First-principles data

When layered hexagonal AlN co-doped with 16.7 cat% Mg and 16.7 cat% Zr, held flat (ε$_{xx}$ = ε$_{yy}$ = -1% referred to the wurtzite phase's (0001) plane, one SQS realization, Al$_{32}$Mg$_{8}$Zr$_{8}$N$_{48}$) is calculated with HSE06 on r²SCAN+rVV10 geometries (remark: not checked against measurements), the energy relative to the wurtzite film is 314.8 meV per formula unit.